First-principles data

With DFT (PBE), we obtain for the (100) surface of Si3CGe2 (I-4m2) (5.4 Å film) (remark: doubtful: the cell's symmetry or starting geometry may have kept it from a lower structure) a calculated band gap of 0.00 eV.
Calculations on Sb at the Se position (site 2 of 8) in ordered HfS0.4Se1.6 (No. 156) (Sb doping level: 12.5%) with RPBE yield a calculated gap between filled and empty levels of 0.000 eV.
With DFT (PBEsol), we obtain for the Y2In (10-10) surface (No. 194) (film thickness 9.2 Å) a surface energy of 1.19 J/m2.
Calculations on a neutral vacant Al site (site 1 of 2) in defect chalcopyrite ZnAl2Se4 (periodic cell with 35 atoms) with DFT (PBE) yield a net spin moment of the cell of 0.999 μB and a largest spin moment on one atom of 0.275 μB.